Simulation summary

## Mn2Fe5In [I4/mmm]
optB88-vdW results
total magnetic moment per atom: 1.38 μ_B/atom

## Ba1 S3 V1 [Pm-3m, No. 221], external pressure of 2 GPa
r²SCAN results
remark: doubtful
maximum atom-resolved spin moment: 1.142 μB

## Mn3 V1 [Pm-3m, No. 221]
MACE-MPA-0 (machine-learned potential) results
remark: without LO-TO splitting
highest Γ-point phonon frequency: 175 cm-1

## Cu3 Hf4 [I4/mmm, No. 139]
PBEsol results
heat of formation: -0.15 eV/atom

## Ru3 V1 [P63/mmc, No. 194], applied [0001]–[11-20] shear of +3.6%
MS1 results
theoretical Eg: 0.00 eV

## Au2 Nb1 [P6/mmm, No. 191]
LDA results
density of states within about 0.2 eV of the Fermi energy: 0.337 states/eV per atom
average Fermi velocity: 5.739 10⁵ m/s

## C4H5N3Se [P-1, No. 2], external pressure of 4.5 GPa
rVV10 results
remark: without LO-TO splitting
highest Γ-point phonon frequency: 3165 cm-1

## 2H-TaS2
vdW-DF3-opt2 results
density of states within about 0.2 eV of the Fermi energy: 0.795 states/eV per atom

## Bi1 K1 Mg2 Rb1 Sb1 [Aem2, No. 39]
PET-MAD-S 1.6 (machine-learned potential) results
heat of formation: -0.69 eV/atom

## Nb1 O6 Sr2 V1 [C2/m, No. 12], FM
vdW-DF results
remark: doubtful
V/N: 13.0 A^3/atom

## Al1 Ba2 O1 Sr1 [P4/mmm, No. 123]
MS-PBEl results
V/N: 31.8 A^3/atom

## ordered In0.5Ga0.5BAs2 [Cm, No. 8], external pressure of 5 GPa
r²SCAN results
median of the optical transition energies: 4.476 eV